DFT results

crystal, symmetry, system, functional, remark, result
IrO2 (iridium dioxide), P4_2/mnm, "vacancy-assisted Mo migration, substitutional on the Ir site, paired with V_Ir", PBEsol on r²SCAN geometries, not checked against measurements; a lower path may be missing; activation energies built on it missed their lab check, "migration barrier in all three dimensions 5.40 eV; highest saddle-point energy for solute jumps, relative to the most stable solute–vacancy pair 4.86 eV"
"AlCl3 adsorbed on (110)-oriented, Al/Co-terminated CoAl after prior adsorption of 6.6 Cl atoms per nm²", -, A = 0.91 nm², r²SCAN+rVV10//rev-vdW-DF2, "the same calculation in rev-vdW-DF2 missed its lab check on clean surfaces; the energy of spin polarization is rev-vdW-DF2's; the layer rearranges into a higher form than its reference, and a lower one may exist; an adsorbed state may be short-lived; it may split as it lands; the slab's lower magnetic state isn't used", adsorption energy relative to that on the clean surface (positive = destabilized) 1.08 eV
"In-Ga-Zn oxide (amorphous, 5:1:6 metal atomic ratio)", -, "O atom (neighbours Zn at 1.85 Å (which has 3 O), Ga at 1.85 Å (4 O), Zn at 2.00 Å (4 O), Zn at 2.40 Å (4 O); 3.93 Å from the defect) at an O vacancy (charge +2; the missing O was bonded to 1 In and 3 Zn; nearest metals Zn at 2.2 Å, In at 2.3 Å, Zn at 2.3 Å, Zn at 2.9 Å and Zn at 3.7 Å), convolved with a 1 eV broadening function, energies calibrated on the observed peak of ZnO", r²SCAN with half a core hole, such values missed their lab check; a learned potential made the glass; includes a lasting rearrangement of the glass, "E_onset (O K-edge, σ = 0.25 Mb) 532.18 eV; absorption-weighted mean photon energy ⟨E⟩ at the O K edge from 528 to 548 eV 538.89 eV; position of the 1st of 3 absorption peaks at the O K edge 535.0 eV; O K-edge photoabsorption peak location (no. 2 of 3) 538.0 eV; O K-edge photoabsorption peak location (no. 3 of 3) 544.7 eV"
R3c LiNbO3 with a 180° domain wall on (11-20), -, 180° Y wall under -1% basal-plane biaxial strain, r²SCAN+rVV10, not checked against measurements, "calculated bandgap energy (of a single domain, on the supercell's k-mesh) 4.0 eV; calculated bandgap energy (with the walls, on the supercell's k-mesh) 3.6 eV; ΔE_VBM relative to a single domain 0.08 eV; conduction band minimum relative to that of a single domain -0.39 eV"
a shorted capacitor of polar (Pca21) HfO2 (001) between Ti-ended TiN(111) electrodes, -, "8 cation planes thick, rock-salt TiN strained to fit the film, abrupt single-domain model, polarization counted from cubic fluorite, with 1/2 F added for each outermost cation at its top interface", PBEsol with a finer k-mesh on r²SCAN+rVV10 geometries, not checked against measurements, net energy change on reversing the polarization from down to up -0.21 J m⁻²
bare AlN(10-10) surface, -, "N atom (in C2H6N; bonded to 2 C, and to Al of the surface) of reacted W(NtBu)2(NMe2)2 (split into C10H24N3W (on Al and N) and C2H6N (on Al)), at a coverage of 0.59/nm²", r²SCAN on r²SCAN+rVV10 geometries, other products may be lower, "ground-state Bader charge of N -1.45 e; Q_Bader of N (final state, incl. core-hole charge) -1.29 e; number of electrons gained by the adsorbate on core-hole formation from Bader analysis, which overestimates the charge transfer 0.16"
penetration of atomic silicon into the aluminum-terminated (110) surface of Al3Ti, -, "1.4 Si nm⁻², initial state: lowest-energy site ≤ 2.15 Å deep, final state: lowest-energy site 2.15–5 Å deep", RPBE on rescaled rev-vdW-DF2 geometries, "not checked against measurements; metastable, as a structure with a displaced host atom lies over 1 eV lower; a lower minimum on the outer side makes the barrier from there higher; the saddle leads to a state with a displaced host atom; not the effective barrier, as the route passes a lower minimum that would trap the atom", "transition-state energy relative to the initial state, excluding zero-point energy 0.72 eV"
hydroxylated monoclinic ZrO2(-111) surface (4.5 bridging OH/nm²), -, "surface Zr atom (bonded to 6 O, and to Br of the adsorbate; 1.6 Å below the adsorbate-free surface's top heavy atom) beside intact adsorbed HBr, at a coverage of 0.75/nm²", PBEsol ΔSCF on r²SCAN+rVV10 geometries, "its lab check passed, but had no case like this; its calibration, in a metal, may not carry over; at best metastable, as a reacted form is lower; less sure for a transition metal in a compound", "Zr 3d5/2 binding energy (referenced to the vacuum level of the adsorbate-free surface, calibrated to one measured line) 185.59 eV"